- gaseous MgH(OEt), name: ethoxohydridomagnesium: binary-encounter-Bethe (BEB) theory on Hartree-Fock orbitals with an ωB97M-V threshold (remark: not checked against measurements) total electron-impact ionization cross section at 70 eV 10.2 Å², total electron-impact ionization cross section at 100 eV 9.92 Å², total electron-impact ionization cross section at 200 eV 7.84 Å², total electron-impact ionization cross section at 500 eV 4.58 Å², total electron-impact ionization cross section at 1000 eV 2.77 Å²
- gaseous SnCl2(NMe2)2, name: dichlorobis(dimethylamido)tin: binary-encounter-Bethe (BEB) theory on G0W0 levels//ωB97X-D3(BJ) (remark: not checked against measurements) total electron-impact ionization cross section at 70 eV 27.3 Å², total electron-impact ionization cross section at 100 eV 26.3 Å², total electron-impact ionization cross section at 200 eV 20.5 Å², total electron-impact ionization cross section at 500 eV 11.8 Å², total electron-impact ionization cross section at 1000 eV 7.12 Å²
- gaseous Ti(OMe)4(AsH3), name: (arsine)tetramethoxotitanium: binary-encounter-Bethe (BEB) theory on G0W0 levels//ωB97X-D3(BJ) (remark: not checked against measurements) total electron-impact ionization cross section at 70 eV 29.0 Å², total electron-impact ionization cross section at 100 eV 28.5 Å², total electron-impact ionization cross section at 200 eV 23.0 Å², total electron-impact ionization cross section at 500 eV 13.7 Å², total electron-impact ionization cross section at 1000 eV 8.37 Å²
- gaseous Sb(SiMe3)Cl2, name: dichloro(trimethylsilyl)antimony: binary-encounter-Bethe (BEB) theory on Hartree-Fock orbitals with an ωB97M-V threshold (remark: not checked against measurements) total electron-impact ionization cross section at 70 eV 22.2 Å², total electron-impact ionization cross section at 100 eV 21.1 Å², total electron-impact ionization cross section at 200 eV 16.1 Å², total electron-impact ionization cross section at 500 eV 9.16 Å², total electron-impact ionization cross section at 1000 eV 5.48 Å²
- gaseous SiH2(NCO), name: dihydrido(isocyanato)silicon: binary-encounter-Bethe (BEB) theory on G0W0 levels//ωB97X-D3(BJ) (remark: not checked against measurements) total electron-impact ionization cross section at 70 eV 8.56 Å², total electron-impact ionization cross section at 100 eV 8.39 Å², total electron-impact ionization cross section at 200 eV 6.75 Å², total electron-impact ionization cross section at 500 eV 4.01 Å², total electron-impact ionization cross section at 1000 eV 2.44 Å²
- gaseous IrH, name: iridium monohydride: binary-encounter-Bethe (BEB) theory on G0W0 levels//ωB97X-D3(BJ) (remark: not checked against measurements) total electron-impact ionization cross section at 70 eV 8.64 Å², total electron-impact ionization cross section at 100 eV 8.21 Å², total electron-impact ionization cross section at 200 eV 6.41 Å², total electron-impact ionization cross section at 500 eV 3.75 Å², total electron-impact ionization cross section at 1000 eV 2.27 Å²